BEEF-vdW gives Mg2PbSiAs4 (space group I-4, No. 82) a hole effective mass (harmonic mean over directions) of 0.136 m0, a modulus of rigidity (Hill average) of 22.54 GPa, a Hill-averaged Young's modulus of 58.28 GPa, a second-order elastic constant C11 of 68.38 GPa and a second-order elastic constant C12 of 36.43 GPa.

DFT-LDA predicts that VN2F4 (space group P-1) (remark: doubtful) has a hole effective mass (harmonic mean over directions) of 6.311 m0.

HLE16 predicts that Ba2AlInO5 (space group Fmm2, No. 42) (remark: doubtful) has a hole effective mass (harmonic mean over directions) of 2.906 m0.

r2SCAN meta-GGA predicts that GaNbO4 (space group F-43m, No. 216) (remark: doubtful) has a hole effective mass (harmonic mean over directions) of 3.838 m0.

OFR2 gives Sn3TeSeI2 (space group Cm, No. 8) (remark: doubtful) a hole effective mass (harmonic mean over directions) of 0.311 m0.

SG4 predicts that BeZnS2 (space group Pmc21) has a hole effective mass (harmonic mean over directions) of 0.577 m0, a modulus of rigidity (Hill average) of 45.01 GPa, a Hill-averaged Young's modulus of 115.3 GPa, an energy relative to the I-42d phase of 12.08 meV atom⁻¹ and a Voigt-Reuss-Hill Poisson ratio ν_VRH of 0.281.

r2SCAN meta-GGA predicts that SrZn2Cl2F4 (space group Cm) (remark: doubtful) has a hole effective mass (harmonic mean over directions) of 2.240 m0.

r2SCAN meta-GGA gives Ge4SSe2Te (space group C2/m, No. 12) (remark: doubtful: the gap is so narrow that the bands may be inverted) a hole effective mass (harmonic mean over directions) of 0.032 m0.

r2SCAN meta-GGA gives ordered Mg0.8Zn0.2O (space group I4/m, No. 87) (remark: doubtful) a hole effective mass (harmonic mean over directions) of 2.270 m0.

N12 predicts that ScGa2AlN4 (space group Pmm2, No. 25) (remark: doubtful) has a hole effective mass (harmonic mean over directions) of 1.416 m0.

DFT (PBEsol) gives La2SnSe4 (space group C2/m) a hole effective mass (harmonic mean over directions) of 0.830 m0, a modulus of rigidity (Hill average) of 16.05 GPa, a Hill-averaged Young's modulus of 42.20 GPa, a Voigt-Reuss-Hill Poisson ratio ν_VRH of 0.314 and a speed of sound (longitudinal, polycrystalline) of 3.325 km/s.

r2SCAN meta-GGA gives Sr2CdBi2 (space group Cmc21, No. 36) a hole effective mass (harmonic mean over directions) of 0.141 m0.